Simulation summary

| formula | symmetry | method | result |
|---|---|---|---|
| Sc4Ti2N3S3 | C2/c, #15 | r2SCAN meta-GGA | Sc 3d electron count per atom (filled states) 1.7; DOS-weighted average of E − EF over occupied Sc 3d states -3.37 eV; Ti 3d electron count per atom (filled states) 2.6; DOS-weighted average of E − EF over occupied Ti 3d states -2.61 eV; N 2p electron count per atom (filled states) 4.2; DOS-weighted average of E − EF over occupied N 2p states -4.50 eV |
| VSF3 | P2_1/c, #14 | r2SCAN+U | elastic modulus c46 6.2 GPa |